First-principles data

- Ba6Ni5Se15 (R32): r2SCAN D(E) averaged from about 0.4 eV below to about 0.4 eV above E_F 0.583 states/eV per atom
- ZrPdSi3 (P2/m): PET-OMat-S (machine-learned potential) (remark: without LO-TO splitting) highest Γ-point phonon frequency 457 cm-1
- MnPt2Cd (P4/mmm): LDA formation enthalpy -0.29 eV per atom
- GaB4As3PSb (P1): mTASK hole effective mass (harmonic mean over directions) 0.197 m₀
- C6H16O14 (P-1), (001) in-plane biaxial strain of -1.5%, no out-of-plane cell relaxation: r2SCAN+D3(BJ) calculated band gap 5.66 eV
- Ti7W5 (Cmmm), (001) in-plane biaxial strain of +3%, no out-of-plane cell relaxation: r2SCAN average nearest-neighbor distance 2.760 Å, smallest first-neighbour distance of titanium 2.716 Å, distance from Ti to its farthest first-shell neighbor 3.683 Å
- Ga4Al2P3As3 (Pm), +3.6% strain along [100], no Poisson relaxation: PET-OMat-S (machine-learned potential) E(ε) − E(0) 11.48 meV atom⁻¹, σ_uniaxial (tensile > 0) 4.464 GPa
- Se (P21): HSEsol electron band mass 1.13 m₀
- GeSe2 (Fdd2), +1.8% shear strain between [100] and [010]: PBEsol hole effective mass (harmonic mean over directions) 3.309 m₀, E(ε) − E(0) 0.354 meV atom⁻¹, shearing stress (τ) 0.218 GPa
- Cd5OTe4 (I-4m2), pressure: 0.5 GPa: HSE06 calculated direct band gap 1.277 eV
- Cs3NiO2 (P42/mnm): WC total magnetic moment per atom 0.17 μB/atom
- LaNi2S4 (I41/a): PBEsol formation enthalpy -0.95 eV per atom